We ran MACE-MPA-0 (machine-learned potential) on Ba2GeSe2TeS (Pm) and found that its highest Gamma-point phonon wavenumber of the calculated cell is 338.6 cm⁻¹.

We ran MACE-MPA-0 (machine-learned potential) on B4PN3 (Pm-3m) and found that its highest Gamma-point phonon wavenumber of the calculated cell is 736.3 cm⁻¹.

When Ca2HfRuO6 (I4/m) is calculated with MACE-MPA-0 (machine-learned potential), the highest Gamma-point phonon wavenumber of the calculated cell is 780.1 cm⁻¹.

When CuPt-ordered InAlP2 (R3m) is calculated with GGA-PBEsol, the highest Gamma-point phonon wavenumber of the calculated cell is 418.1 cm⁻¹.

When B4Sb3P (P-43m) is calculated with PET-OMat-S+D3(BJ) (machine-learned potential), the highest Gamma-point phonon wavenumber of the calculated cell is 683.4 cm⁻¹ and the enthalpy of mixing ΔH_mix from the F-43m end members BP and BSb is 88.65 meV per atom.

When a sheet of BP is calculated with GGA-PBE, the highest Gamma-point phonon wavenumber of the calculated cell is 955.0 cm⁻¹.

We ran PET-OMAD-S (machine-learned potential) on Si2GeP4 (P21/m) and found that its highest Gamma-point phonon wavenumber of the calculated cell is 513.2 cm⁻¹.

We ran PET-OMAD-S (machine-learned potential) on AlBN2 (P-4m2) and found that its highest Gamma-point phonon wavenumber of the calculated cell is 922.1 cm⁻¹.

When rock-salt HfN (Fm-3m) is calculated with PET-OMAD-S (machine-learned potential), the highest Gamma-point phonon wavenumber of the calculated cell is 518.1 cm⁻¹.

We ran GGA-PBEsol on ZrTiO4 (Pmc21) and found that its highest Gamma-point phonon wavenumber of the calculated cell is 967.9 cm⁻¹.

When Sn4SiGe3O16 (Pmm2) is calculated with rigid-ion Morse (force field), the highest Gamma-point phonon wavenumber of the calculated cell is 961.3 cm⁻¹ and the enthalpy of mixing ΔH_mix from the I41md end members SnGeO4 and SnSiO4 is 2.745 meV per atom.

When Cs4NCl (P-43m) is calculated with GGA-PBEsol, the highest Gamma-point phonon wavenumber of the calculated cell is 215.4 cm⁻¹.

We ran GGA-PBEsol on BaSrZrTiO6 (I-4) and found that its highest Gamma-point phonon wavenumber of the calculated cell is 792.8 cm⁻¹.

When V2Fe2BiAs (P-4m2) is calculated with AM05, the highest Gamma-point phonon wavenumber of the calculated cell is 346.5 cm⁻¹.

When Sc2Nb2Al3GaSb4 (Cm) is calculated with MACE-MPA-0 (machine-learned potential), the highest Gamma-point phonon wavenumber of the calculated cell is 284.4 cm⁻¹ and the enthalpy of mixing ΔH_mix from the Amm2 end members ScNbGa2Sb2 and ScNbAl2Sb2 is 5.813 meV per atom.

When SnSi3 (P-4m2) is calculated with SevenNet-0 (machine-learned potential), the highest Gamma-point phonon wavenumber of the calculated cell is 412.8 cm⁻¹ and the mixing energy relative to Si and Sn in the Fd-3m structure is 104.2 meV per atom.

When Cs2SnCl2I4 (I4/mmm) is calculated with r²SCAN, the highest Gamma-point phonon wavenumber of the calculated cell is 272.5 cm⁻¹.

We ran SevenNet-0 (machine-learned potential) on Ga4SbAs3 (P-43m) and found that its highest Gamma-point phonon wavenumber of the calculated cell is 203.3 cm⁻¹ and its enthalpy of mixing ΔH_mix from the F-43m end members GaSb and GaAs is 13.59 meV per atom.

We ran optB88-vdW on ScAl2InN4 (Cmmm) and found that its highest Gamma-point phonon wavenumber of the calculated cell is 706.5 cm⁻¹.

When Mg3ZnSe2S2 (Cmmm) is calculated with GGA-PBEsol, the highest Gamma-point phonon wavenumber of the calculated cell is 335.9 cm⁻¹.

We ran MACE-MPA-0 (machine-learned potential) on Hf2SiGeO8 (Immm) and found that its highest Gamma-point phonon wavenumber of the calculated cell is 801.8 cm⁻¹ and its enthalpy of mixing ΔH_mix from the Cmmm end members HfSiO4 and HfGeO4 is 1.322 meV per atom.

When Zn4SeS3 (P-43m) is calculated with DFT-LDA, the highest Gamma-point phonon wavenumber of the calculated cell is 321.7 cm⁻¹ and the enthalpy of mixing ΔH_mix from the F-43m end members ZnS and ZnSe is 7.845 meV per atom.

When CsRbSnI4Br2 (I-4m2) is calculated with PET-OMAD-S (machine-learned potential), the highest Gamma-point phonon wavenumber of the calculated cell is 195.9 cm⁻¹.

When InGaO3 (R3c) is calculated with GGA-PBEsol, the highest Gamma-point phonon wavenumber of the calculated cell is 632.3 cm⁻¹ and the enthalpy of mixing ΔH_mix from the R-3c end members Ga2O3 and In2O3 is 21.30 meV per atom.